DFT results

r²SCAN+rVV10//rev-vdW-DF2 run on the reaction RuOF4* → RuOF3* + F* on Ru(0001) precovered with 11.8 F per nm², 1.02 nm² cell (remark: the same calculation in rev-vdW-DF2 missed its lab check on clean surfaces' barriers; it binds differently on the clean surface) finished: transition-state energy relative to that on the clean surface, both referenced to the gas phase = 5.09 eV